DFT results

In the lab, NiGe (Pnma) shows a resistivity of 16 μΩ cm (film, germanide formed on Ge at 300-500 C).
Q: What does DFT (PBEsol) give for tetragonal NiGe (nickel monogermanide) in P4/nmm?
A: The electron-phonon resistivity at 300 K is 10.7 μΩ-cm.

Task: estimate the MACE-MPA-0 (machine-learned potential) result for cubic ZrCu3S4 in P-43m.
Answer: G_VRH 21.82 GPa, E_VRH 53.58 GPa, C11 76.93 GPa, C12 10.76 GPa, C44 16.41 GPa and νH 0.228

Task: estimate the DFT (PBEsol) result for triclinic Na2YKI5Br in P1 (remark: without LO-TO splitting).
Answer: highest-frequency Γ mode without LO–TO splitting 181 cm^-1

Q: What does HISS give for Ag2SiS3 in Cc (-2% uniaxial strain along [010])?
A: The mean atomic volume is 21.2 A^3/atom.

Task: estimate the DFT-LDA result for orthorhombic SnSi3 in Pmmn (-1.5% uniaxial strain parallel to [010]).
Answer: calculated band gap Eg 0.23 eV

Task: estimate the HSE06 hybrid DFT result for tetragonal BSi2As in I-42d.
Answer: calculated band gap Eg 0.66 eV

Q: What does vdW-DF-cx give for rhombohedral BaAu3 in R-3m?
A: The calculated band gap Eg is 0.00 eV.

Q: What does HISS+SOC give for Na2Li4PSb in Pmm2?
A: The polycrystalline shear wave velocity is 2.744 km s⁻¹ and the ΘD (elastic) is 329.6 K.

Q: What does PBEsol+U+SOC give for PrYO2 in R-3m?
A: The mean density of states in a window of roughly ±0.2 eV centred on EF is 0.187 states/eV per atom, the maximum local spin moment is 1.851 μ_B and the max. abs. orbital moment on a single atom is 1.313 μ_B.

Q: What does PET-OMAD-S (machine-learned potential) give for rhombohedral MgRh5 in R32 (at 12 GPa)?
A: The mean atomic volume is 13.1 A^3/atom.

Q: What does rVV10 give for 3R-TaS2 in R3m?
A: The mean density of states in a window of roughly ±0.2 eV centred on EF is 0.819 states/eV per atom and the ⟨vF⟩ is 2.466 10⁵ m/s.

Task: estimate the PET-MAD-S 1.6 (machine-learned potential) result for Hg3STe2 in Imm2.
Answer: softest optical mode frequency at q = 0 (negative if unstable) 19.01 cm^-1

Q: What does DFT (PBEsol) give for tetragonal W2CuPt in P4/mmm?
A: The formation energy is 0.08 eV/atom.

Task: estimate the MACE-MPA-0 (machine-learned potential) result for rhombohedral Al3B2P3As2 in R3m (remark: without LO-TO splitting).
Answer: highest-frequency Γ mode without LO–TO splitting 554 cm^-1

Q: What does DFT (PBEsol) give for LaRhGe in P-6m2?
A: The directionally averaged resistivity–mean free path product is 12.45 10⁻¹⁶ Ω m², the (ρλ)_ab is 13.30 10⁻¹⁶ Ω m², the ρλ figure of merit for c-axis transport is 11.04 10⁻¹⁶ Ω m² and the νH is 0.443.

Task: estimate the r²SCAN+D3(BJ) result for rhombohedral Mg3AlGaSe6 in R3m (-1.5% uniaxial strain parallel to [1-100]).
Answer: mean atomic volume 23.9 A^3/atom

Q: What does DFT (PBEsol) give for orthorhombic AgAuCuVTe4 in P222 (remark: doubtful)?
A: The low-frequency dielectric constant is 13.1.

Task: estimate the DFT-LDA result for orthorhombic Sn5Si3 in Amm2.
Answer: formation energy 0.13 eV/atom

Q: What does MS0 give for SrNb2Se6 in C2/m (remark: doubtful: it includes the strain energy of another functional's geometry)?
A: The formation energy is -0.89 eV/atom.

Task: estimate the HSE06 hybrid DFT result for cubic Ti6AgIn in Pm-3.
Answer: formation energy -0.03 eV/atom

Task: estimate the HSE06 hybrid DFT result for CsLaIn2I6 in R3 (+1.6% biaxial strain in the (0001) plane, other dimensions held).
Answer: calculated Eg (direct) 3.289 eV

Task: estimate the r2SCAN meta-GGA result for tetragonal TiGa2Al3 in P-4m2.
Answer: softest optical mode frequency at q = 0 (negative if unstable) 97.57 cm^-1

Q: What does r2SCAN meta-GGA give for monoclinic Pd3PtGe in Pm?
A: The ρ_calc is 12.29 g/cm³, the average nearest-neighbor distance is 2.482 angstrom, the mean Pd–neighbor distance (2 nearest neighbors) is 2.484 angstrom and the mean Pt–neighbor distance (2 nearest neighbors) is 2.485 angstrom.

Q: What does BEEF-vdW give for monoclinic YLuH4S4Cl2 in Pm (remark: doubtful)?
A: The directionally averaged hole effective mass (harmonic mean) is 0.961 m₀.

Q: What does r2SCAN meta-GGA give for cubic V6InSb in Pm-3?
A: The calculated band gap Eg is 0.00 eV.

Q: What does mTASK give for Cd3In2GaP3Se3 in Cm (+1.6% biaxial strain in the (010) plane, other dimensions held)?
A: The calculated band gap Eg is 1.67 eV.

Q: What does DFT-LDA give for Cs4TlCl5 in I4?
A: The G_VRH is 8.14 GPa, the E_VRH is 21.48 GPa, the C11 is 42.53 GPa, the C12 is 11.52 GPa and the C13 is 6.85 GPa.

Task: estimate the DFT (PBEsol) result for BeMgSe2 in C2.
Answer: mean atomic volume 21.2 A^3/atom

Task: estimate the r2SCAN meta-GGA result for cubic ZrNbF6 in Fm-3m (keeping the TiNbF6 lattice).
Answer: average nearest-neighbor distance 2.010 angstrom and average nearest-neighbor distance at the 6-coordinate Zr site 2.009 angstrom

Task: estimate the PBEsol+DMFT result for tetragonal Ta2NbWGe2Si6 in I4mm.
Answer: highest long-lived on-site d-electron moment in the paramagnetic (PM) phase 0.099 μ_B, largest instantaneous d-electron local moment 1.714 μ_B and quasiparticle mass enhancement 1.020

Task: estimate the DFT-LDA result for orthorhombic GaAsO4 (gallium(III) arsenate) in Cmmm.
Answer: K0 213 GPa

Q: What does HISS+SOC give for Ag6TeO6 in R-3?
A: The calculated Eg (direct) is 2.462 eV.